Computed values

According to DFT-r2SCAN, a Si vacancy with added H near the interface of nitrided SiO2 on 4H-SiC(11-20) (d = 2.2 Å into 4H-SiC from interface 1) (remark: one site in one model; a broken-symmetry spin state; the same calculation in HSE06 missed its lab check) has a transition level above valence band of 4H-SiC (0/-1) of 1.01 eV.